According to r2SCAN on HSE06 geometries, C on O's site next to Nb on Zr's site in monoclinic ZrO2 (P21/c) (charge -2, spin 1/2, on the O site with 4 Zr at a mean 2.21 Å, about C1 symmetry, nucleus: Zr with 7 O at 2.06 to 2.27 Å, 3.46 Å from the atom with the most spin) (remark: hardly checked against measurements for such a metal; the isotropic part is numerically unsure by about 3 MHz; the isotropic part lacks core polarization; in a test radical the isotropic part was over 25% off the all-electron value) has a ⁹¹Zr isotropic hyperfine coupling constant of -5.10 MHz.